Formula; Space group; System; Functional; Remark; Result
SnSi2; P-3m1; on the lattice of GeSi2; GGA-PBE; -; "elastic constant C33 203.3 GPa; elastic constant C44 26.28 GPa"
antiperovskite La3PbC; -; -; GGA-PBE; -; "density of states within about 0.2 eV of the Fermi level 0.526 states/eV per atom; shear modulus (Hill average) 40.15 GPa; Young's modulus (Hill average) 98.48 GPa; elastic constant C11 124.4 GPa; elastic constant C12 27.82 GPa; elastic constant C44 35.47 GPa"
Ruddlesden-Popper Ba2SnO4; I4/mmm; -; GGA-PBE; -; calculated band gap 2.80 eV
Nd2SbO2; #139; +2% biaxial strain in (110), no Poisson relaxation; GGA-PBE; doubtful: the reference from which the result counts may be unsound; energy relative to the unstrained cell -47.10 meV/atom
Al2AsSb; #156; -1% (0001) biaxial strain; GGA-PBEsol; -; "lattice constant a 4.135 Å; lattice constant c 6.923 Å; density 4.061 g/cm³; mean distance to the nearest neighbour 2.511 Å; shortest distance from Sb to its first shell of neighbours 2.600 Å; longest distance from Sb to its first shell of neighbours 2.665 Å"
SbTe; #225; -; GGA-PBEsol; without LO-TO splitting; highest zone-center phonon frequency 125 cm-1
Ge5SiN8; #166; +0.75% (11-20) biaxial strain; GGA-PBE; -; strain normal to the (11-20) plane -0.286 %
HfSi3C2Ge2; #35; -; GGA-PBE; -; density of states within about 0.2 eV of the Fermi level 0.278 states/eV per atom
S; #152; +2.4% (11-20) biaxial strain; PBE+D4; -; "energy relative to the unstrained cell 6.044 meV/atom; mean in-plane stress, positive in tension 1.741 GPa"
rutile RuO2; -; -; WC+SOC; -; density of states within about 0.2 eV of the Fermi level 0.564 states/eV per atom
K2SbNbO6; Fm-3m; -; GGA-PBE; -; volume 13.3 Å³/atom
PdIn2Sn2; #107; -; GGA-PBEsol; -; calculated band gap 0.00 eV
BeZnSeTe; #156; -1.5% (0001) biaxial strain; GLLB-SC; -; hole mass (harmonic mean over directions) 0.316 m_e
HfZrTi2O8; #6; -1.5% axial strain in the [010] direction; GGA-PBEsol; -; "energy relative to the unstrained cell 1.655 meV/atom; uniaxial stress, positive in tension -3.147 GPa"
LaTe2; #59; -; DFT-LDA; doubtful: it includes the strain energy of another functional's geometry; energy relative to the P4/nmm structure -0.070 meV/atom
Fe2Rh3Ge3; #55; -; GGA-PBE; -; calculated gap between filled and empty bands at the mesh's k-points, which can be wider than the band gap (0 if under 0.1 eV) 0.00 eV
IrCoPtSi6; P3m1; at 4.5 GPa; GGA-PBEsol; -; "lattice constant a 3.906 Å; lattice constant c 9.660 Å; density 7.997 g/cm³; mean distance to the nearest neighbour 2.339 Å; mean distance from the Pt site to its 8 nearest neighbours 2.458 Å"
Sn3S2Se4; P-3m1; P-3m1 order with 33% unlike pairs; PBE+D3(BJ); -; energy relative to the P3m1 order 0.331 meV/atom
CaCu5-type LaCu5; P6/mmm; -; GGA-PBEsol; -; volume 15.2 Å³/atom
ZrTe2; P-3m1; on the lattice of IrTe2; DFT-LDA; -; "density of states within about 0.2 eV of the Fermi level 0.419 states/eV per atom; mean Fermi velocity 4.500 10⁵ m/s"
Hf2SnO6; #164; -; GGA-PBE; -; calculated band gap 2.59 eV
WSTe; #160; -; r2SCAN+rVV10; -; calculated band gap 0.77 eV
Rb2FBr; P4/mbm; -0.5% uniaxial strain along [100]; GGA-PBE; -; volume 32.2 Å³/atom
hcp Hf; P63/mmc; -; GGA-PBE; -; "density of states within about 0.2 eV of the Fermi level 0.803 states/eV per atom; mean Fermi velocity 3.900 10⁵ m/s"